DFT results

With HSEsol, we obtain for GeSi₂ [#156] a computed energy band gap of 1.03 eV.

Calculations on ZnRh₂In [#225] with vdW-DF-cx (remark: without LO-TO splitting) yield a top zone-centre optical mode of 214 cm-1.